r²SCAN predicts that Al on W's site in amorphous W36Si14N50 (mean over sites) (remark: a learned potential made the glass) has an atoms-in-molecules (AIM) charge on Al of 2.28 e, an atoms-in-molecules (AIM) volume of Al of 5.0 Å^3, an atomic magnetic moment of Al of 0.0 μB and a shortest Al–X distance (X = any atom) of 1.89 Å.
ωB97M-V//ωB97X-D3(BJ) gives the gas-phase dissociation SnMe2I2⁻ → SnMeI2 + CH3⁻ (remark: not checked against measurements) a 0 K dissociation energy of 4.31 eV.